[r²SCAN] monoclinic Al₂BP₃O₁₂ [C2]: volume = 15.4 Å³ per atom